Crystal; Space group; System; Functional; Remark; Result
HfO2; Pca2_1, no. 29; N substitutional on O complexed with an interstitial H atom (N_O–H_i), charge +1, spin 1/2, on the O site with 3 Hf at a mean 2.10 Å, about C1 symmetry, nucleus: O with 3 Hf at 2.05 to 2.14 Å, 2.88 Å from the atom with the most spin; r2SCAN on HSE06 geometries; "this charge is never the stable one; the electron may be partly the host's own; in a test radical the isotropic part was over 25% off the all-electron value"; "¹⁷O Fermi contact term -5.00 MHz; axial component of the ¹⁷O hyperfine tensor, (A∥ − A_iso)/2 -4.87 MHz"
θ-Al2O3; C2/m; Ga on Al's site next to interstitial H, charge 0, spin 1/2, on the Al site with 4 O at a mean 1.77 Å, about C1 symmetry, nucleus: O with 2 Al at 1.75 to 1.82 Å and 1 Ga at 1.83 Å, 2.52 Å from the atom with the most spin; DD-PBE0 on HSE06 geometries; this charge is never the stable one; "¹⁷O Fermi contact term -40.5 MHz; axial component of the ¹⁷O hyperfine tensor, (A∥ − A_iso)/2 -8.04 MHz; ¹⁷O C_Q 4.60 MHz; spin-up minus spin-down electron count in the atom's Voronoi cell 0.046 electrons"
monoclinic ZrO2; P21/c; Hg on Zr's site, charge -1, spin 1/2, about C1 symmetry, nucleus: O with 2 Zr at 2.01 to 2.10 Å and 1 Hg at 2.12 Å, 2.69 Å from the atom with the most spin; r2SCAN on HSE06 geometries; "this charge is never the stable one; in a test radical the isotropic part was over 25% off the all-electron value"; "¹⁷O Fermi contact term -57.0 MHz; axial component of the ¹⁷O hyperfine tensor, (A∥ − A_iso)/2 -31.8 MHz"
ordered Hf0.5Zr0.5O2; Pc, no. 7; N substitutional on O complexed with a Si substitutional on Hf (NO–SiHf), polar orthorhombic phase, Hf and Zr in alternate (001) planes, charge 0, spin 1/2, on the O site with 2 Hf and 1 Zr at a mean 2.11 Å, about C1 symmetry, nucleus: O with 2 Zr at 2.01 to 2.15 Å and 1 Hf at 2.17 Å, 2.91 Å from the atom with the most spin; DFT-HSE06; this charge is never the stable one; "¹⁷O Fermi contact term -6.02 MHz; axial component of the ¹⁷O hyperfine tensor, (A∥ − A_iso)/2 -2.75 MHz; spin-up minus spin-down electron count in the atom's Voronoi cell 0.015 electrons; N_s↑ − N_s↓ in the atom's PAW sphere 0.001 electrons; site-projected net spin of p character (PAW sphere) 0.013 electrons"